Simulation summary

GGA-PBEsol predicts that YScAl$_2$N$_4$ (C2/m) has a transverse wave speed c$_T$ in a polycrystalline solid of 4.879 km/s and a θ$_D$ from elastic constants of 736.0 K.
PET-MAD-S 1.6 (machine-learned potential) predicts that ordered Ga$_{0.75}$Al$_{0.25}$P$_{0.5}$As$_{0.5}$ (R3m) has an atomic volume of 21.5 Å3/atom.
MACE-MPA-0 (machine-learned potential) predicts that ordered Mg$_2$In$_{0.5}$Ga$_{0.5}$NbN$_4$ (Pm) has an atomic volume of 13.7 Å3/atom.
r2SCAN+D3(BJ) gives Mg$_2$Al$_2$S$_2$Se$_3$ (P$\bar{3}$m1) ([1$\bar{1}$00] axis strained uniaxially by -4.5%) an atomic volume of 21.3 Å3/atom.
BEEF-vdW predicts that Ta$_2$Ru (I4/mmm) has an atomic volume of 16.8 Å3/atom.
PET-OMat-S (machine-learned potential) gives LiVCoAl (F$\bar{4}$3m) (biaxial ε$_∥$ = +1.2%, (001) plane) (remark: without LO-TO splitting) a highest-frequency Γ mode without LO–TO splitting of 502 cm^-1.
DFT-LDA predicts that WGe2 (I4/mmm) (+2% biaxial strain in the (001) plane) has an atomic volume of 15.1 Å3/atom.
DFT-LDA predicts that ordered Ta$_{0.5}$Nb$_{0.5}$GeSi (Amm2) has a DOS within ~0.2 eV of E$_F$ of 0.292 states/eV per atom.
DFT-LDA predicts that ordered Cd$_{0.2}$Mg$_{0.4}$Zn$_{0.4}$S$_{0.2}$Te$_{0.8}$ (Cm) has a direction-averaged hole mass m$_h$ (harmonic mean) of 0.253 mₑ.
r²SCAN predicts that KNbTe$_2$ (P6$_3$/mmc) (remark: doubtful) has an electron effective mass m* of 0.52 mₑ.
r²SCAN predicts that Ag$_3$Bi (Pmmn) has a DOS within ~0.4 eV of E$_F$ of 0.302 states/eV per atom and a highest zone-center phonon frequency of the computed cell of 137.5 cm^-1.
optB88-vdW predicts that MnPbSeTe (P4mm) (remark: not the ground state; doubtful: it includes the strain energy of another functional's geometry) has a ΔH$_f$ of -0.24 eV atom⁻¹.